DFT results

crystal; system; method; remark; result
clean, distorted cubic TaN(100) surface; "surface Ta atom (bonded to 5 N, and to Cl of the adsorbate; 0.6 Å below the adsorbate-free surface's top heavy atom; one of 5 alike) beside intact adsorbed Si2Cl6, surface coverage 0.65 nm⁻²"; r²SCAN ΔSCF on r²SCAN+rVV10 geometries; "its lab check passed, but had no case like this; the thin slab distorts; the surface is metastable, as it has a lower form; partly dissociated, with a bond stretched by over 18%; the slab is probably too thin, so it may be 0.4 eV off; its calibration, in a metal, may not carry over"; core-level Ta 4f7/2 binding energy (from the Fermi level, calibrated to one measured line) 23.99 eV
adsorbate-free Ta (110) facet; "surface Ta atom (bonded to H and 10 Ta, and to Si of the adsorbate; 0.1 Å above the adsorbate-free surface's top heavy atom; one of 4 alike) beside the adsorbed product of the step Si2H6 → SiH3* + SiH3*, surface coverage 0.81 nm⁻²"; RPBE ΔSCF on r²SCAN+rVV10 geometries; "its lab check passed, but had no case like this; the product may have lower forms"; "core-level Ta 4f7/2 binding energy (from the Fermi level, calibrated to one measured line) 21.88 eV; core-level Ta 4f7/2 binding-energy shift (relative to the substrate's own line) 0.31 eV"
amorphous Ta2O5 with 4.7 OH groups/nm²; "surface Ta atom (bonded to 5 O, and to N of the adsorbate; 3.7 Å below the adsorbate-free surface's top heavy atom) beside intact adsorbed SiMe3(NMe2), surface coverage 0.79 nm⁻²"; PBEsol ΔSCF on r²SCAN+rVV10 geometries; "its lab check passed, but had no case like this; one small patch, and a learned potential made the glass; the surface is metastable, as it has a lower form; its calibration, in a metal, may not carry over; at best metastable, as a reacted form is lower; less sure for a transition metal in a compound"; core-level Ta 4f7/2 binding energy (from the vacuum level of the adsorbate-free surface, calibrated to one measured line) 30.20 eV
hydroxylated m-HfO2(-111) with terminal and bridging OH coverages of 2.3 and 2.3 nm⁻²; Ta atom (bonded to 5 F, and to 2 O of the surface) of intact adsorbed TaF5, surface coverage 0.76 nm⁻²; PBEsol ΔSCF on r²SCAN+rVV10 geometries; "its lab check passed, but had no case like this; partly dissociated, with a bond stretched by over 18%; its calibration, in a metal, may not carry over; a bond of the surface opens; less sure for a transition metal in a compound"; core-level Ta 4f7/2 binding energy (from the vacuum level of the adsorbate-free surface, calibrated to one measured line) 32.15 eV